Computed values

Fm$\bar{3}$m hafnium carbide (100) deposited on Fm$\bar{3}$m hafnium nitride (100) / r²SCAN+rVV10 / work of separation 4.49 J/m² / shortest distance across 2.22 Å / contact potential 1.89 eV
P$\bar{4}$m2 AlInAs$_{2}$ (001) [zincblende (100)] deposited on Fm$\bar{3}$m cesium fluoride (100) / r²SCAN+rVV10 / work of separation 0.538 J/m² / shortest distance across 2.23 Å / interface dipole 2.55 eV
R$\bar{3}$m RbLuSe$_{2}$ (10$\bar{1}$4) deposited on I4$_{1}$/amd zirconium silicate (110) / r²SCAN+rVV10 / work of separation 0.443 J/m² / shortest distance across 2.31 Å / interface dipole -0.406 eV
Fm$\bar{3}$m niobium nitride (100) deposited on Fm$\bar{3}$m thorium mononitride (111) / r²SCAN+rVV10 / work of separation 2.67 J/m² / shortest distance across 2.47 Å / contact potential -0.600 eV
P6$_{3}$/mmc vanadium aluminum carbide (0001) deposited on P6$_{3}$/mmc zinc (0001) / r²SCAN+rVV10 / work of separation 3.30 J/m² / shortest distance across 2.49 Å / contact potential 0.527 eV
titanium (0001)/Hf-terminated strontium hafnate (101) (orthorhombic perovskite type) interface / r²SCAN+rVV10 (remark: this method failed a lab check: a work of adhesion's change between two substrates) / work of separation 2.20 J/m² / work of adhesion (at most twice the metal's surface energy) 2.20 J/m² / contact angle 95.0 degrees
P6$_{3}$/mmc Ti$_{2}$GaN (0001) deposited on Cmcm zirconium digermanide (010) / r²SCAN+rVV10 / work of separation 4.73 J/m² / shortest distance across 2.62 Å / contact potential -0.393 eV
Pbam Ru$_{5}$Si$_{3}$ (010) deposited on Fm$\bar{3}$m rubidium fluoride (100) / r²SCAN+rVV10 (remark: this method failed a lab check: work of separation) / work of separation 0.573 J/m²
Fm$\bar{3}$m zirconium dodecaboride (100) deposited on P$\bar{3}$m1 BaMg$_{2}$P$_{2}$ (0001) / r²SCAN+rVV10 (remark: this method failed a lab check: work of separation) / work of separation 1.58 J/m²
R$\bar{3}$m Sr$_{3}$P$_{2}$O$_{8}$ (01$\bar{1}$5) deposited on I$\bar{4}$2m copper cadmium tin sulfide (103) / r²SCAN+rVV10 / work of separation 0.854 J/m² / shortest distance across 2.08 Å / interface dipole -1.03 eV
C2/m zinc metavanadate (001) deposited on I4$_{1}$/a BaAu$_{2}$O$_{4}$ (110), lattice match 2 / r²SCAN+rVV10 / work of separation 0.845 J/m² / shortest distance across 1.70 Å / interface dipole 0.191 eV
I41/amd LuPO4(100) on C2/c Y2GeO5(20-1) / r²SCAN+rVV10 / work of separation 1.11 J/m² / shortest distance across 2.08 Å / interface dipole 0.585 eV